First-principles data

GeTe in R-3m was studied in r2SCAN+rVV10, where its magnetization M equals 0.00 μ_B/atom.
Within GGA-PBE, Heusler Pd2TiAl in Fm-3m is found to have a magnetization M of 0.00 μ_B/atom.
Within r²SCAN, Y4Rh4Si7 (yttrium rhodium silicide) in Cm is found to have a magnetization M of 0.00 μ_B/atom.
Mg(HCO2)2 in I-42d was studied in GGA-PBE, where its magnetization M equals 0.00 μ_B/atom.
ZnBrCl in Cmc2_1 was studied in HSE06+D3, where its magnetization M equals 0.00 μ_B/atom.
TmAlCO in P63mc was studied in r²SCAN (remark: 4f moments left out), where its magnetization M equals 0.00 μ_B/atom.
U3P3S in R3c was studied in r²SCAN, where its magnetization M equals 1.00 μ_B/atom.
GaBS3 in Cc was studied in HSEsol, where its magnetization M equals 0.00 μ_B/atom.
Within r²SCAN, HgMoO4 in I-4 is found to have a magnetization M of 0.00 μ_B/atom.
Within optB86b-vdW, PdTeI4 in P21/c is found to have a magnetization M of 0.00 μ_B/atom.
Na2SrP2 (sodium strontium phosphide) in I4/mmm was studied in HSE, where its magnetization M equals 0.00 μ_B/atom.
Li2MnTeSe in R3m was studied in r²SCAN, where its magnetization M equals 0.00 μ_B/atom.
Ba2BeGe3 (barium beryllium germanide) in P6/mmm was studied in r2SCAN+rVV10, where its magnetization M equals 0.00 μ_B/atom.
YAuTe2 in C2/m was studied in rev-vdW-DF2, where its magnetization M equals 0.00 μ_B/atom.
UNpSe5 (uranium neptunium selenide) in P4_2mc was studied in r²SCAN, where its magnetization M equals 0.82 μ_B/atom.
Cu3Mo2O8(OH)2 in P-1 was studied in r²SCAN, where its magnetization M equals 0.06 μ_B/atom.
Cs2AuSb (cesium gold antimonide) in Cmcm was studied in HSE, where its magnetization M equals 0.00 μ_B/atom.
EuIr3P in I4/mmm was studied in r²SCAN, where its magnetization M equals 1.28 μ_B/atom.
Within r²SCAN, cubic Rb2PtI6 is found to have a magnetization M of 0.00 μ_B/atom.
Na2ZnV2O7 in P-421m was studied in r²SCAN, where its magnetization M equals 0.00 μ_B/atom.
Rb2Ta4O11 (rubidium tantalum oxide) in P-3m1 was studied in r²SCAN, where its magnetization M equals 0.00 μ_B/atom.
LuCoH3 in Cmcm was studied in r²SCAN, where its magnetization M equals 0.00 μ_B/atom.
Within r²SCAN, Pa6Rh16Si7 (protactinium rhodium silicide) in Fm-3m is found to have a magnetization M of 0.00 μ_B/atom.
Th2RuTe in P63/mmc was studied in GGA-PBE, where its magnetization M equals 0.00 μ_B/atom.